Co2FeNPt [P4/mmm] by SevenNet-0 (machine-learned potential) -> Voigt–Reuss–Hill shear modulus 72.13 GPa, Hill-averaged Young's modulus 192.0 GPa, elastic stiffness constant C11 365.8 GPa, elastic stiffness constant C12 117.6 GPa, elastic stiffness constant C13 127.3 GPa, elastic stiffness constant C33 251.3 GPa
V5Fe2Ru [Cmmm] by PET-OMat-S (machine-learned potential) -> Voigt–Reuss–Hill shear modulus 91.84 GPa, Hill-averaged Young's modulus 239.3 GPa, highest Γ-point phonon frequency of the simulation cell 312.1 1/cm, E_mix (ref. V5Ru3 and V5Fe3, both Cmmm) 9.452 meV/atom, Voigt-Reuss-Hill Poisson ratio ν_VRH 0.303, isotropic aggregate VP 6.502 km s⁻¹
Cl6CsRb2Tl [R3] by DFT (PBEsol) -> Voigt–Reuss–Hill shear modulus 4.60 GPa, Hill-averaged Young's modulus 12.47 GPa, elastic stiffness constant C11 23.90 GPa, elastic stiffness constant C12 15.15 GPa, elastic stiffness constant C13 11.52 GPa
CuInIrZr [F-43m] by PET-MAD-S 1.6 (machine-learned potential) -> Voigt–Reuss–Hill shear modulus 42.92 GPa, Hill-averaged Young's modulus 117.1 GPa, elastic stiffness constant C11 174.7 GPa, elastic stiffness constant C12 128.6 GPa, elastic stiffness constant C44 64.95 GPa, Voigt-Reuss-Hill Poisson ratio ν_VRH 0.364
CrF6Sb [R-3] by PET-OMat-S (machine-learned potential) (remark: doubtful: it relaxed to a cell whose proportions differ from the given one's by over 8%) -> Voigt–Reuss–Hill shear modulus 18.76 GPa, Hill-averaged Young's modulus 38.91 GPa, elastic stiffness constant C11 39.87 GPa, elastic stiffness constant C12 -14.32 GPa, elastic stiffness constant C13 10.59 GPa, elastic stiffness constant C33 44.77 GPa
AgGa2NaS4 [I-42m] by DFT (PBEsol) -> Voigt–Reuss–Hill shear modulus 17.31 GPa, Hill-averaged Young's modulus 47.18 GPa, elastic stiffness constant C11 67.15 GPa, elastic stiffness constant C12 53.64 GPa, elastic stiffness constant C13 45.51 GPa
O2SSrZr [P4mm] by SevenNet-l3i5 (machine-learned potential) -> Voigt–Reuss–Hill shear modulus 36.68 GPa, Hill-averaged Young's modulus 96.99 GPa, elastic stiffness constant C11 184.5 GPa, elastic stiffness constant C12 64.33 GPa, elastic stiffness constant C13 68.73 GPa, elastic stiffness constant C33 92.79 GPa
Al3Cu2Nb [P4/mmm] by PET-OMAD-S (machine-learned potential) -> Voigt–Reuss–Hill shear modulus 42.92 GPa, Hill-averaged Young's modulus 115.5 GPa, elastic stiffness constant C11 186.1 GPa, elastic stiffness constant C12 79.88 GPa, elastic stiffness constant C13 116.3 GPa, elastic stiffness constant C33 132.2 GPa